Simulation summary

With r²SCAN+D3(BJ), we obtain for Se₂S (C2, monoclinic) (remark: doubtful: it includes the strain energy of another functional's geometry) an energy of mixing from S and Se in the P3121 structure of 27.29 meV/atom.